Calculated properties

## amorphous Ga-Zn mixed oxide with a molar Ga-to-Zn ratio of 1:1, Zn atom (bonded to 4 O at 1.90 to 2.06 Å), defect-free quenched configuration #8
r²SCAN with semicore states results
remark: such values missed their lab check; a learned potential made the glass
QCC C_Q for Zn-67: 25.0 MHz

## an extra He atom in amorphous MoN, mean over cells, without zero-point energy
r2SCAN meta-GGA results
remark: not checked against measurements; a learned potential made the glass
solution energy at the most stable site per atom, from He gas: 0.95 eV

## amorphous Ga-Zn oxide (Ga:Zn = 2:1), Ga atom (bonded to 4 O; 4.00 Å from the defect) at an O vacancy (charge 0; the missing O was bonded to 2 Ga and 2 Zn; nearest metals Zn at 2.1 Å, Ga at 2.2 Å, Ga at 2.2 Å, Zn at 2.3 Å and Ga at 3.5 Å)
r2SCAN meta-GGA results
remark: not checked against measurements; a learned potential made the glass; with the core hole its sign may differ
Ga 1s BE shift (initial state only) vs. mean Ga BE of the defect-free film: -0.02 eV
initial-state ΔBE(Ga 1s) vs. the same atom without the defect: -0.44 eV

## AlN(0001) with NH2 on three in four of the top Al atoms and NH3 on the rest, recoil ejection of Al(NH3) from the surface, Al(NH3) launched as a whole along the outward normal, its Al having 3 bonds to surface N and lying 2.54 Å below the outermost atom, 1.00 nm² surface cell, T = 0 K
r²SCAN+rVV10 on r²SCAN geometries results
remark: not checked against measurements
energy to remove a neutral Al(NH3) fragment to infinity without any relaxation: 14.44 eV

## periclase (magnesium monoxide), (Ga_Mg–Ti_Mg) defect complex, charge -1, spin 1, about C2v symmetry, nucleus: O with 5 Mg at 1.97 to 2.15 Å, 3.63 Å from the atom with the most spin, mean of 2 alike
r²SCAN on HSE06 geometries results
quadrupolar coupling constant χ of oxygen-17: 0.71 MHz
Voronoi spin population of the atom: 0.003 electrons

## Si2H6 on the fluorinated anatase TiO2(101) surface, terminal F 5.2 nm⁻², bridging F 5.2 nm⁻², molecular adsorption, coverage 0.86 nm⁻²
r²SCAN+rVV10 results
remark: at best metastable, as a reacted form is lower in r2SCAN+rVV10
shortest non-bonded adsorbate Si to surface F distance: 3.26 angstrom
largest Si-Si bond length change, adsorbed minus free molecule: 0.003 angstrom
largest adsorption-induced change in Si-H bond length: 0.002 angstrom

## β-gallium sesquioxide, (Mg_Ga–S_O) defect complex, charge 0, spin 1/2, on the O site with 3 Ga at a mean 1.91 Å and the Ga site with 6 O at a mean 2.00 Å, about C1 symmetry, nucleus: S with 2 Ga at 2.21 to 2.33 Å, 1 O at 2.49 Å and 1 Mg at 2.55 Å, part of the defect and with the most spin
DD-PBE0 on HSE06 geometries results
remark: this charge is never the stable one
³³S NQCC: -31.4 MHz
Voronoi spin population of the atom: 0.608 electrons

## amorphous InGaZnO4 with 6.9 OH per nm², those unreacted O-H bonds that were held in place (4 per cell) around the step O-SiH3* + H2O → O-SiH2(OH)* + H2 (earlier: SiH3(NiPr2) binds at O-H and loses NiPr2 as HNiPr2), 1.2 nm² cell
finite-field PBEsol results
remark: not checked against measurements; one small patch, and a learned potential made the glass; each bond is taken as a local mode
pre-reaction IR intensity summed over their stretching modes, with the field perpendicular to the surface: 107 km/mol

## transition state of the gas-phase reaction Ru(C2H5)Cp(CO)2 + SiH3OH → Ru(OSiH3)Cp(CO)2 + C2H6, singlet path, step 1 of 2; second reactant: a molecular model of a lone silanol, in its smallest model; surface modeled: silica
ωB97X-D3(BJ) results
d(Ru–C) for the bond broken by the reaction: 2.41 angstrom
ruthenium-carbon bond order from Mayer analysis for the bond that the reaction breaks: 0.47
d(H–O) for the bond broken by the reaction: 1.57 angstrom
hydrogen-oxygen bond order from Mayer analysis for the bond that the reaction breaks: 0.18
r(Ru–O) for the bond made in the reaction: 2.94 angstrom
Mayer bond order of the Ru–O bond formed in the reaction: 0.06

## CdTe (F-43m) with Na on 1.56% of the Cd sites (2.3×10²⁰ cm⁻³), periodic array of neutral dopants, at the undoped r2SCAN+rVV10 lattice, no spin-orbit coupling
LAK on r²SCAN geometries results
remark: the same calculation in HSE06 missed its lab check
calculated dopant-induced band-gap change ΔEg between host-derived band edges: 0.013 eV

## (110) surface of tungsten carrying 0.9 F per nm² on the terrace, etch step *WO2F + *F → WO2F2(g) (the W is an adatom, and takes F from the terrace), simulation cell with a 1.13 nm² cross-section parallel to the surface
r²SCAN+rVV10 results
remark: not checked against measurements; a higher saddle may lie on the way; the saddle may be that of another motion
Ea: 0.24 eV
reverse activation energy from the adsorbed products: 0.26 eV
Ea,overall (largest rise from any state to a later one, incl. desorption): 4.39 eV

## amorphous Ga-Zn oxide (Ga:Zn = 1:5), O atom (bonded to 2 Ga and 2 Zn; 3.00 Å from the defect) at an O vacancy (charge 0; the missing O was bonded to 1 Ga and 2 Zn; nearest metals Zn at 1.6 Å, Zn at 1.6 Å, Ga at 1.6 Å, Zn at 3.2 Å and Zn at 3.4 Å)
r2SCAN meta-GGA results
remark: such values missed their lab check; a learned potential made the glass; the sign means little, as η is near 1
¹⁷O NMR quadrupolar coupling parameter C_Q: 3.12 MHz
EFG tensor asymmetry: 0.98

## alpha-quartz silicon(IV) oxide, (C_O–Cu_i) defect complex, charge +2, spin 1/2, about C1 symmetry, nucleus: O with 2 Si at 1.60 to 1.61 Å, 2.67 Å from the atom with the most spin
r²SCAN on HSE06 geometries results
remark: may be spin-contaminated
quadrupolar coupling constant χ of oxygen-17: -4.62 MHz
Voronoi spin population of the atom: 0.034 electrons

## niobium trialuminide (NbAl3) (space group I4/mmm, No. 139), D0_22, constant P = 8 GPa, tension ∥ [001], other stress components relaxed, stress and strain relative to the hydrostatically compressed cell
r2SCAN meta-GGA results
effective elastic modulus of the slowest sound wave at tensile strain ε = 15%: 40.7 GPa
effective elastic modulus of the slowest sound wave at tensile strain ε = 17.5%: 31.9 GPa

## gaseous NbH5, name: niobium pentahydride
G0W0@ωB97X-D3(BJ)//ωB97X-D3(BJ) results
remark: not checked against measurements
binding energy of occupied level 1 counted down from the HOMO, degenerate levels counted once: 11.3 eV
binding energy of occupied level 2 counted down from the HOMO, degenerate levels counted once: 11.5 eV
binding energy of occupied level 3 counted down from the HOMO, degenerate levels counted once: 11.5 eV
binding energy of occupied level 4 counted down from the HOMO, degenerate levels counted once: 12.8 eV

## the aqueous cleavage of the Si-H bond of Si(SiH3)F2-H (a cluster model of silicon) by HF2⁻ with NH4⁺, 3 further explicit waters, etchant at 1 mol/L, its parts already together, associative path
ωB97M-V/SMD//B3LYP-D4 results
remark: this method missed its lab check; no saddle was found, so a constrained structure stands in for it
electronic energy of TS1 (Si–F bond formation) relative to the isolated reactants: -17.5 kJ/mol

## protonolysis reaction SiBr4(g) + CH3CH(CH3)OH(g) → SiBr3OCH(CH3)2(g) + HBr(g)
ωB97M-V//ωB97X-D3(BJ) results
enthalpy change from reactants to products at 298 K: -41.3 kJ/mol
free enthalpy of reaction ΔrG at 100 °C and 1 bar: -33.2 kJ/mol
free enthalpy of reaction ΔrG at 200 °C and 1 bar: -30.3 kJ/mol
free enthalpy of reaction ΔrG at 300 °C and 1 bar: -27.5 kJ/mol
free enthalpy of reaction ΔrG at 400 °C and 1 bar: -24.6 kJ/mol

## zirconium(IV) silicate (ZrSiO4) (space group I4_1/amd, No. 141), Ag_i defect, under the most favourable growth conditions for the dopant, Δμ_Ag = 0 eV relative to the elemental phase
r²SCAN with HSE06 band edges results
remark: a lower state may be missing; an unsure finite-size correction; not checked against measurements
formation energy E_f of the defect with charge +3 for a Fermi level at the top of the valence band: -0.32 eV

## amorphous In-Ga-Zn oxide (In:Ga:Zn = 2:3:1), Ga atom (bonded to 4 O; 2.95 Å from the defect) at an O vacancy (charge +2; the missing O was bonded to 2 In, 1 Ga and 1 Zn; nearest metals In at 2.3 Å, Zn at 2.3 Å, In at 2.9 Å, Ga at 2.9 Å and Ga at 3.4 Å)
LAK on r²SCAN geometries results
remark: such values missed their lab check; a learned potential made the glass
nuclear quadrupole coupling constant C_Q of ⁷¹Ga: -23.1 MHz

## a-In–Ga–Zn–O with cation ratio In:Ga:Zn = 2:1:3, Zn atom (bonded to 5 O; 2.41 Å from the defect) at interstitial H (charge -1; as a hydroxyl; nearest metals Zn at 2.4 Å, Ga at 2.4 Å, In at 2.6 Å, In at 2.8 Å and Zn at 3.0 Å)
r2SCAN meta-GGA results
remark: such values missed their lab check; a learned potential made the glass; metals trap two of the electrons, and in HSE06 such forms are almost never as stable as charge +1; the sign means little, as η is near 1
QCC C_Q for Zn-67: -24.9 MHz
EFG tensor asymmetry: 1

## moly disilicide (MoSi2) (space group I4/mmm, No. 139), Os_Si defect
r2SCAN meta-GGA results
q_Bader(Os): -0.80 e
μ(Os): 0 Bohr magnetons
Ω_rel: 6.1 Å³
nearest Os–Mo separation: 2.43 angstrom
nearest Os–Si separation: 2.52 angstrom

## bare TiN(100), ordered monolayer of the alcohol C18H38O (R-OH → RO* + ½ H2, R = octadecyl)
rev-vdW-DF2 results
remark: this kind of calculation missed its lab check
molecular areal density of lowest energy per molecule (candidates 3.2, 3.74 and 4.48): 4.48 molecules/nm²

## reaction of NH2OH, via its O atom, with the MoO3 cluster model MoO2(OH)-OMoO2OH that breaks the Mo–O bond in aqueous solution, pathway other than the lowest located, new ligand first coordinates at the metal center, 3 additional waters treated explicitly, 1 molar etchant
PBE0-D3(BJ)/SMD//B3LYP-D4 results
remark: this method missed its lab check; the metal has fewer neighbors than in many solids, so may react far more easily than its film; the metal may hold too few waters; ωB97M-V's barriers on metals are below measured ones; forms with a further bridge, which can be much lower, were left out
activation free energy at 25 °C (largest rise from the reactants or any earlier minimum): 43.0 kJ/mol

## bare β-Si3N4 (0001) surface, surface Si atom (bonded to H and 3 N; 0.2 Å below the adsorbate-free surface's top heavy atom) beside reacted SiH3(NMe2) (split into C2H8NSi (on N and Si) and H (on Si)), adsorbed at an areal density of 0.67/nm²
r²SCAN+rVV10 results
remark: the surface is metastable, as it has a lower form; other products may be lower
internuclear distance of the silicon-hydrogen bond: 1.46 angstrom
smallest bond length d(Si–N): 1.73 angstrom
longest Si–N bond: 1.79 angstrom

## one O atom on free-standing monolayer h-BN with a 21.8° tilt grain boundary of pentagons and heptagons containing B–B bonds, at the top of the barrier to passing through, sides of the relaxed defect inequivalent, one called upper
r²SCAN+rVV10 results
remark: bonds of the sheet break open
net magnetic moment: 0.00 Bohr magnetons

## hydrogen-passivated (2×1) reconstruction of the germanium (001) surface, outside the reaction site, reaction PH2* + H* → PH* + H2(g) (elimination from an adsorbed fragment; the group's H leaves with the other site's H) at neighbouring atoms of two dimers in one row (Ge-PH2 and Ge-H), cell cross-section 2.56 nm² parallel to the surface
rev-vdW-DF2//r²SCAN+rVV10 results
remark: not checked against measurements; a spin crossing wasn't calculated
Ea: 1.89 eV

## SiO2/4H-SiC(11-20) system with nitrogen incorporation, Si atom (bonded to 1 H at 1.78 Å and 4 C at 1.90 to 1.95 Å; bonded to the added H; 6.8 Å into the 4H-SiC from the interface) at interstitial H (charge -1; 6.8 Å into the 4H-SiC from the interface) in a stack
HSE06 hybrid DFT results
remark: one small model of the interface
q_Si (IAO, ground state): 1.05 e

## wurtzite-type Zn0.67Mg0.33O(0001) capacitor with Si-terminated NiSi2(111) electrodes at zero bias, 8 cation planes thick, ordered alloy with zigzag chains of the rarer cation, fluorite-type NiSi2 strained to fit the film, abrupt single-domain model, planes counted from the interface that the polarization points away from
r²SCAN+rVV10 results
remark: not checked against measurements
out-of-plane polar off-centering of cations relative to anions in cation plane 7: 0.60 angstrom
out-of-plane polar off-centering of cations relative to anions in cation plane 8: 0.65 angstrom

## quartz-type germanium(IV) oxide, (Al_Ge–Al_Ge) defect complex, lowest-energy configuration for each charge state
HSE06 hybrid DFT results
remark: the pair may not be bound; not checked against measurements
formation energy change ΔE_form at the VBM for defect charge -2 and a -1.5% hydrostatic change in cell volume: 22 meV
formation energy change ΔE_form at the VBM for defect charge -2 and a +1.5% hydrostatic change in cell volume: -28 meV
change in defect formation energy at -2% biaxial strain in the (001) plane for charge state -2, with the Fermi level at the VBM: 36 meV
change in defect formation energy at +2% biaxial strain in the (001) plane for charge state -2, with the Fermi level at the VBM: -107 meV
change in defect formation energy at -1% strain under uniaxial stress along [100] for charge state -2, most favorable orientation, Fermi level at the VBM: 12 meV
change in defect formation energy at +1% strain under uniaxial stress along [100] for charge state -2, most favorable orientation, Fermi level at the VBM: -24 meV

## gas-phase dissociation InMe2(iPr-amd)⁻ (rearranged) → InMe(iPr-amd)⁻ + CH3, iPr-amd: N,N'-diisopropylacetamidinato
ωB97M-V//ωB97X-D3(BJ) results
remark: not checked against measurements; the ion is at best metastable
dissociation energy at 0 K: 1.42 eV

## amorphous In-Ga-Zn oxide (In:Ga:Zn = 1:3:6), O atom (neighbours Ga at 1.84 Å (which has 4 O), Zn at 1.96 Å (3 O), Zn at 2.09 Å (5 O), Zn at 2.23 Å (4 O); 2.83 Å from the defect) at an O vacancy holding one H (charge +1; as H on metal; the missing O was bonded to 1 Ga and 3 Zn; nearest metals Ga at 1.8 Å, Zn at 2.0 Å, Zn at 2.3 Å, Zn at 2.8 Å and Ga at 3.4 Å)
r2SCAN meta-GGA results
remark: not checked against measurements; a learned potential made the glass; without the cell's charged background, about 0.2 eV higher per unit of positive charge; with the core hole its sign may differ
O 1s BE shift (initial state only) vs. mean O BE of the defect-free film: 0.04 eV
initial-state ΔBE(O 1s) vs. the same atom without the defect: 0.48 eV

## cubic BAs (space group F-43m), As on B's site next to As on B's site, in its lowest form at each charge
HSE06 hybrid DFT results
remark: it may have changed its form; not checked against measurements
defect level (+1/0) above Ev with -2% biaxial strain in the (001) plane, in the energetically preferred orientation: 0.828 eV
defect level (+1/0) above Ev with +2% biaxial strain in the (001) plane, in the energetically preferred orientation: 0.755 eV